r2SCAN+rVV10 gives 197Au Mössbauer spectroscopy of AuCeCsSe3 (#63) a Mössbauer quadrupole splitting of gold of -0.99 mm/s, an EFG tensor eigenvalue Vzz for Au of -9.33 ×10²¹ V/m² and an Au-site field-gradient asymmetry parameter of 0.02.
r²SCAN gives 193Ir Mössbauer spectroscopy of IrNi2Fe3 (#65) a Mössbauer quadrupole splitting of iridium of 1.00 mm/s, an EFG tensor eigenvalue Vzz for Ir of 6.40 ×10²¹ V/m² and an Ir-site field-gradient asymmetry parameter of 0.24.